Simulation summary

scrutinyite-type SnO2, S_{O} / r²SCAN with HSE06 band edges (remark: further charges may be stable) / zero-phonon energy for hole capture at a centre of charge 0: 1.79 eV / E_rel (h⁺ capture at q = 0): 0.90 eV / avg. phonon energy (h⁺ capture at q = 0): 41 meV / Huang–Rhys factor (lower bound) for hole capture in the 0 charge state: 22.0 / ΔEb (classical, nonradiative hole capture, q = 0): 0.22 eV / PL peak position for radiative hole capture by the 0 charge state: 0.89 eV
TiO2, Mn migration by the interstitial mechanism, anatase, charge +3, unpaired electrons: 4 / CCSD(T) embedded in RPA+ (remark: this method missed its lab check) / energy barrier for migration in three dimensions: 1.02 eV